First-principles data

r2SCAN run on CaCu6O8 (Fm-3m), Fe substituting for Cu, 1 in 24 finished: average bond length at the dopant site (4 nearest neighbors) = 1.834 Å
r2SCAN run on cubic Mn2GeS4 (Fd-3m, cubic), neutral Ge antisite on the Mn site, 28-atom cell finished: average outward displacement of the defect's nearest neighbors = 0.011 Å, largest displacement magnitude among host-lattice atoms = 0.031 Å
MVS run on monoclinic HfY2CaP4 (P2/m, monoclinic), neutral Hf antisite on the Y site (site 1 of 2), 32-atom cell finished: near-Fermi-level density of states (DOS, window half-width ≈ 0.4 eV) = 0.116 states/eV per atom
r2SCAN run on SrInAlGe2 (P3m1), (11-20) surface, 8.7 Å film finished: surface energy per unit area = 0.69 J/m^2
PBEsol run on tetragonal RhRuCaC2 (I-4m2, tetragonal), Ag-on-Ru substitution, 1 in 5 finished: substitutional energy = 2.31 eV
vdW-DF2 run on Hf3Mn2Fe (P4/mmm) finished: near-Fermi-level density of states (DOS, window half-width ≈ 0.2 eV) = 0.928 states/eV per atom, degree of spin polarisation around E_F = -39.05 %, maximum atom-resolved spin moment = 0.528 Bohr magnetons
PET-OMAD-S (machine-learned potential) run on tetragonal Al2MgO4 (I4_1/amd, tetragonal), Sb-on-Al substitution, 1 in 8 finished: substitutional energy = 7.08 eV
r2SCAN run on monoclinic Sn2Ge5Si (Cm, monoclinic) finished: lattice parameter along the a axis = 13.75 Å, b = 4.159 Å, lattice parameter c = 7.211 Å
r²SCAN+SOC run on BaInO3 (Pm-3m), Hg substituting for In, 1 in 7 finished: near-Fermi-level density of states (DOS, window half-width ≈ 0.4 eV) = 0.742 states/eV per atom
LDA run on trigonal Zr2S (P-3m1, trigonal), Te-on-S substitution, 1 in 9 finished: near-Fermi-level density of states (DOS, window half-width ≈ 0.4 eV) = 0.539 states/eV per atom
r2SCAN run on Hf6GeAs2 (P31m), neutral Ge-on-As antisite, 27-atom cell finished: near-Fermi-level density of states (DOS, window half-width ≈ 0.4 eV) = 0.312 states/eV per atom
DSH run on monoclinic Cd2Pb2S3Te (Pm, monoclinic), neutral Te antisite on the S site (site 2 of 3), 32-atom cell finished: computed width of the largest electronic gap close to E_F = 1.754 eV, computed ε(lowest unoccupied) − ε(highest occupied) = 1.754 eV
HSE06 run on rhombohedral Zn5HgCdTe7 (R3m, rhombohedral), neutral Cd antisite on the Zn site (site 5 of 5), 42-atom cell finished: computed width of the largest electronic gap close to E_F = 1.344 eV, computed ε(lowest unoccupied) − ε(highest occupied) = 1.344 eV
LDA run on Sn3ScMg2, (100) film, about 9 Å thick ({110} on the underlying tetragonal axes) finished: near-Fermi-level density of states (DOS, window half-width ≈ 0.2 eV) = 0.562 states/eV per atom
MACE-MPA-0 (machine-learned potential) run on trigonal Pd2LaBaSb2 (P-3m1, trigonal) finished: V/N = 27.8 Å³/atom
PBEsol+DMFT run on Co8In (I4/mmm), (001) surface, 5.3 Å film finished: largest persistent d-electron local moment in the paramagnet = 1.505 Bohr magnetons, largest instantaneous d-shell magnetic moment = 1.826 Bohr magnetons, ratio of the quasiparticle effective mass to the band mass = 4.181
OFR2 run on orthorhombic Al2Pt3La (Cmcm, orthorhombic), neutral vacant La site, 24-atom cell finished: near-Fermi-level density of states (DOS, window half-width ≈ 0.4 eV) = 0.386 states/eV per atom
PBEsol run on cubic Mo2Ta (Fd-3m, cubic) finished: bulk modulus K = 250 GPa
r2SCAN run on orthorhombic Nb2AsP (Imm2, orthorhombic), (010)-oriented surface, 5.1 Å film finished: near-Fermi-level density of states (DOS, window half-width ≈ 0.2 eV) = 0.822 states/eV per atom
PBEsol+D3(BJ) run on rutile SnO2 (P42/mnm), (101) surface, 5.3 Å film (remark: doubtful: it includes the strain energy of another functional's geometry) finished: surface energy per unit area = 1.87 J/m^2
PET-MAD-S 1.6+D3(BJ) (machine-learned potential) run on orthorhombic HgCdAsBr (Pmma, orthorhombic), sheet, 1 layer finished: formation energy = -0.43 eV atom⁻¹
HSE06 run on trigonal AlInN2 (P3m1, trigonal), neutral vacant N site (next to 3 Al and 1 In), 36-atom cell finished: computed width of the largest electronic gap close to E_F = 2.480 eV, computed ε(lowest unoccupied) − ε(highest occupied) = 0.000 eV [measured: Al0.5In0.5N (alloy, wurtzite, P63mc): optical gap = 2.56 eV (film, sputtered on sapphire, degenerate n-type 10^20-10^21 cm-3, Burstein-Moss shifted)]
r2SCAN run on tetragonal Ga2AuRh4Fe (P4/mmm, tetragonal), neutral Fe antisite on the Au site, 32-atom cell, from the pure elements (remark: doubtful: it includes the strain energy of another functional's geometry) finished: defect formation energy = -1.08 eV
r²SCAN+D3(BJ) run on orthorhombic BiIn2RuO8 (Cmmm, orthorhombic), neutral Ru antisite on the In site, 24-atom cell, from the pure elements (remark: doubtful: it includes the strain energy of another functional's geometry) finished: defect formation energy = 1.30 eV